{"formula": "ordered In₀.₂₅Ga₁.₂₅Al₀.₅NP", "sg": "P1, triclinic", "xc": "MACE-MPA-0 (machine-learned potential)", "G_Hill [GPa]": 40.03, "VRH-averaged elastic modulus E [GPa]": 104.7, "maximum phonon frequency at Γ (simulation cell) [cm⁻¹]": 502.3, "enthalpy of mixing ΔH_mix from the Cm end members In₃AlN₂P₂ and Ga₃AlN₂P₂ [meV atom⁻¹]": 22.38, "Poisson's ratio νH in the Hill approximation": 0.307, "empirically predicted hardness HV [GPa]": 6.045}
{"formula": "MgCu₂Se₂", "sg": "R3̄m, rhombohedral", "xc": "MACE-MPA-0 (machine-learned potential)", "G_Hill [GPa]": 29.52, "VRH-averaged elastic modulus E [GPa]": 77.78, "elastic stiffness coefficient c11 [GPa]": 105.3, "elastic stiffness coefficient c12 [GPa]": 51.82, "elastic stiffness coefficient c13 [GPa]": 43.28, "elastic stiffness coefficient c33 [GPa]": 158.8}
{"formula": "ZrVSb", "sg": "I4/mmm", "xc": "PET-OMAD-S (machine-learned potential)", "G_Hill [GPa]": 42.16, "VRH-averaged elastic modulus E [GPa]": 114.3, "elastic stiffness coefficient c11 [GPa]": 153.2, "elastic stiffness coefficient c12 [GPa]": 125.7, "elastic stiffness coefficient c13 [GPa]": 109.0, "elastic stiffness coefficient c33 [GPa]": 199.5}
{"formula": "PdAu₂Zn₆", "sg": "C2/m, monoclinic", "xc": "PET-MAD-S 1.6 (machine-learned potential)", "G_Hill [GPa]": 24.34, "VRH-averaged elastic modulus E [GPa]": 67.50, "Poisson's ratio νH in the Hill approximation": 0.387, "longitudinal wave velocity of the polycrystalline aggregate [km s⁻¹]": 3.441, "transverse elastic wave velocity in the polycrystal [km s⁻¹]": 1.478, "elastic-constant Debye temperature TD [K]": 202.6}
{"formula": "MgCu₂SiS₂Se₂", "sg": "Fmm2, orthorhombic", "xc": "MACE-MPA-0 (machine-learned potential)", "G_Hill [GPa]": 22.65, "VRH-averaged elastic modulus E [GPa]": 60.76, "Poisson's ratio νH in the Hill approximation": 0.342, "longitudinal wave velocity of the polycrystalline aggregate [km s⁻¹]": 4.837, "transverse elastic wave velocity in the polycrystal [km s⁻¹]": 2.373, "elastic-constant Debye temperature TD [K]": 288.9}
{"formula": "Hf₃Ti₃CuTe₂", "sg": "P6̄2m, hexagonal", "xc": "PET-OMAD-S (machine-learned potential)", "G_Hill [GPa]": 52.11, "VRH-averaged elastic modulus E [GPa]": 136.5, "elastic stiffness coefficient c11 [GPa]": 199.2, "elastic stiffness coefficient c12 [GPa]": 92.25, "elastic stiffness coefficient c13 [GPa]": 87.32, "elastic stiffness coefficient c33 [GPa]": 154.8}
{"formula": "LaYP₂", "sg": "R3̄m, rhombohedral", "xc": "MACE-MPA-0 (machine-learned potential)", "G_Hill [GPa]": 52.49, "VRH-averaged elastic modulus E [GPa]": 128.3, "elastic stiffness coefficient c11 [GPa]": 140.6, "elastic stiffness coefficient c12 [GPa]": 38.13, "elastic stiffness coefficient c13 [GPa]": 48.14, "elastic stiffness coefficient c33 [GPa]": 142.6}
{"formula": "ordered Rb₂Se₀.₅Te₀.₅", "sg": "R3̄m, rhombohedral", "xc": "GGA-PBEsol", "G_Hill [GPa]": 6.13, "VRH-averaged elastic modulus E [GPa]": 16.06, "elastic stiffness coefficient c11 [GPa]": 21.66, "elastic stiffness coefficient c12 [GPa]": 10.09, "elastic stiffness coefficient c13 [GPa]": 10.43, "elastic stiffness coefficient c33 [GPa]": 22.09}
{"formula": "Sr₂AcYO₄I₂", "sg": "Amm2, orthorhombic", "xc": "r²SCAN", "G_Hill [GPa]": 14.52, "VRH-averaged elastic modulus E [GPa]": 38.71, "Poisson's ratio νH in the Hill approximation": 0.334, "longitudinal wave velocity of the polycrystalline aggregate [km s⁻¹]": 3.254, "transverse elastic wave velocity in the polycrystal [km s⁻¹]": 1.626, "elastic-constant Debye temperature TD [K]": 187.1}
{"formula": "CoNi₅Cu₄", "sg": "P4/mmm, tetragonal", "xc": "EAM (force field)", "G_Hill [GPa]": 74.44, "VRH-averaged elastic modulus E [GPa]": 191.8, "elastic stiffness coefficient c11 [GPa]": 276.8, "elastic stiffness coefficient c12 [GPa]": 57.76, "elastic stiffness coefficient c13 [GPa]": 122.2, "elastic stiffness coefficient c33 [GPa]": 203.3}
{"formula": "Zr2MnRh", "sg": "P4/mmm", "xc": "MACE-MPA-0 (machine-learned potential)", "G_Hill [GPa]": 53.30, "VRH-averaged elastic modulus E [GPa]": 141.5, "elastic stiffness coefficient c11 [GPa]": 237.4, "elastic stiffness coefficient c12 [GPa]": 86.45, "elastic stiffness coefficient c13 [GPa]": 90.37, "elastic stiffness coefficient c33 [GPa]": 219.6}
{"formula": "ordered BeSiAs₁.₅P₀.₅", "sg": "Pm, monoclinic", "xc": "SevenNet-0 (machine-learned potential)", "G_Hill [GPa]": 21.87, "VRH-averaged elastic modulus E [GPa]": 59.14, "maximum phonon frequency at Γ (simulation cell) [cm⁻¹]": 492.0, "enthalpy of mixing ΔH_mix from the Pmn21 end members BeSiP₂ and BeSiAs₂ [meV atom⁻¹]": 0.505, "Poisson's ratio νH in the Hill approximation": 0.352, "longitudinal wave velocity of the polycrystalline aggregate [km s⁻¹]": 5.101}
{"formula": "In₂S₂Se", "sg": "C2/c, monoclinic", "xc": "PET-OMAD-S (machine-learned potential)", "G_Hill [GPa]": 22.34, "VRH-averaged elastic modulus E [GPa]": 60.76, "Poisson's ratio νH in the Hill approximation": 0.360, "longitudinal wave velocity of the polycrystalline aggregate [km s⁻¹]": 4.364, "transverse elastic wave velocity in the polycrystal [km s⁻¹]": 2.041, "elastic-constant Debye temperature TD [K]": 240.3}
{"formula": "Pd7SnP2", "sg": "Fmmm", "xc": "PET-OMat-S (machine-learned potential)", "G_Hill [GPa]": 42.46, "VRH-averaged elastic modulus E [GPa]": 116.2, "Poisson's ratio νH in the Hill approximation": 0.368, "longitudinal wave velocity of the polycrystalline aggregate [km s⁻¹]": 4.585, "transverse elastic wave velocity in the polycrystal [km s⁻¹]": 2.094, "elastic-constant Debye temperature TD [K]": 279.6}
{"formula": "CaMgGa₂Al", "sg": "I4̄m2, tetragonal", "xc": "PET-OMat-S (machine-learned potential)", "G_Hill [GPa]": 33.04, "VRH-averaged elastic modulus E [GPa]": 81.36, "elastic stiffness coefficient c11 [GPa]": 85.88, "elastic stiffness coefficient c12 [GPa]": 32.60, "elastic stiffness coefficient c13 [GPa]": 29.28, "elastic stiffness coefficient c33 [GPa]": 100.5}
{"formula": "MnPd₄Cu₄", "sg": "I4/mmm, tetragonal", "xc": "MACE-MPA-0 (machine-learned potential)", "G_Hill [GPa]": 57.93, "VRH-averaged elastic modulus E [GPa]": 153.4, "elastic stiffness coefficient c11 [GPa]": 249.9, "elastic stiffness coefficient c12 [GPa]": 69.08, "elastic stiffness coefficient c13 [GPa]": 121.4, "elastic stiffness coefficient c33 [GPa]": 184.4}